Computed values

PBEsol run on diffusion of Mg within the plane of the Σ3 (111)/[1-10] symmetric tilt GB of FCC Al (remark: the same calculation in r2SCAN missed its lab check) finished: segregation energy from its most stable site in bulk Al (negative if bound) = -0.03 eV
r2SCAN run on Cu diffusion along the coherent interface of Al(111) with Ti-terminated TiN(111), 1:1 supercell match, relative rotation 0°, with the strain (-5.6% and -5.6%) applied to TiN (remark: this method missed its lab check; an idealized interface) finished: segregation energy from its most stable site in bulk Al (negative if bound) = 0.04 eV